Calculated properties

| crystal | system | theory | remark | result |
|---|---|---|---|---|
| bare Ru(0001) surface | surface Ru atom (bonded to 9 Ru, and to 2 C of the adsorbate; 0.1 Å above the adsorbate-free surface's top heavy atom) beside intact adsorbed hexafluorobutadiene, adsorbed at an areal density of 0.99/nm² | r2SCAN ΔSCF on r2SCAN+rVV10 geometries | its lab check passed, but had no case like this | core-level Ru 3d5/2 binding energy (from the Fermi level, calibrated to one measured line) 279.78 eV; core-level Ru 3d5/2 binding-energy shift (relative to the substrate's own line) -0.21 eV; initial-state part of the Ru 3d5/2 shift (relative to the substrate's own line) -0.38 eV; final-state (screening) part of the Ru 3d5/2 shift (relative to the substrate's own line) 0.17 eV |
| bare RuAl(110) | surface Ru atom (bonded to 6 Al and 4 Ru, and to N of the adsorbate; 0.3 Å above the adsorbate-free surface's top heavy atom) beside intact adsorbed NO, coverage 1.00 per nm² | r2SCAN ΔSCF on r2SCAN+rVV10 geometries | its lab check passed, but had no case like this; its calibration, in a metal, may not carry over; at best metastable, as a reacted form is lower | core-level Ru 3d5/2 binding energy (from the Fermi level, calibrated to one measured line) 279.93 eV |
| OH-terminated m-HfO2(-111) (terminal OH: 2.3 nm⁻², bridging OH: 2.3 nm⁻²) | Ru atom (bonded to 7 C) of intact adsorbed tricarbonyl(2,3-dimethylbutadiene)ruthenium, adsorbed at an areal density of 0.76/nm² | HSE06 ΔSCF on r2SCAN+rVV10 geometries | its lab check passed, but had no case like this; its calibration, in a metal, may not carry over; less sure for a transition metal in a compound | core-level Ru 3d5/2 binding energy (from the vacuum level of the adsorbate-free surface, calibrated to one measured line) 287.33 eV |
| gaseous dicarbonyl(cyclopentadienyl)(ethyl)ruthenium (RuCpEt(CO)2) | Ru atom (bonded to 8 C), isolated molecular species | HSE06 ΔSCF on r2SCAN+rVV10 geometries | its lab check passed, but lacked some of these elements; its calibration, in a metal, may not carry over; less sure for a transition metal in a compound | core-level Ru 3d5/2 binding energy (from the vacuum level, calibrated to one measured line) 287.19 eV |